Q: What does r²SCAN+rVV10 give for a short-circuited bottom SrRuO3(001) (SrO-terminated) / tetragonal P4mm PbTiO3(001) / top SrVO3(001) (SrO-terminated) capacitor (17 cation planes thick, ending in TiO2, cubic perovskite SrRuO3 and cubic perovskite SrVO3 strained to fit the film, abrupt single-domain model, polarized away from the top interface, reached by spontaneous reversal from the opposite polarity, at the interface that the polarization points away from) (remark: not checked against measurements)?
A: The Ti(film)–Sr(electrode) contacts per unit interface area is 26.6 per nm², the shortest contact distance between film Ti and electrode Sr atoms is 3.38 Å, the avg. contact length, film Ti to electrode Sr is 3.38 Å, the Pb(film)–Sr(electrode) contacts per unit interface area is 6.6 per nm², the shortest contact distance between film Pb and electrode Sr atoms is 4.05 Å and the avg. contact length, film Pb to electrode Sr is 4.05 Å.